DFT results

crystal, space group, theory, remark, result
Ti2ZnAl3, Cmmm, PBEsol, -, density of states within about 0.2 eV of the Fermi energy 0.511 states/eV per atom; polycrystalline shear modulus in the Voigt-Reuss-Hill approximation 82.25 GPa; isotropic Young's modulus in the Voigt–Reuss–Hill (VRH) scheme 199.4 GPa; VRH Poisson's ratio 0.212; longitudinal acoustic velocity (polycrystalline average) 7.163 km s⁻¹; polycrystalline shear wave velocity 4.330 km s⁻¹
Ta2AuAl, P4mm, EAM (force field), doubtful: it relaxed to a cell whose proportions differ from the given one's by over 8%; without LO-TO splitting, highest phonon wavenumber at q = 0 (without LO–TO splitting) 192 cm-1